We ran HISS on the La$_{2}$SrP(11$\bar{2}$0) surface in R3m, No. 160 (8.1 Å thick layer) and found that its work function is 2.63 eV.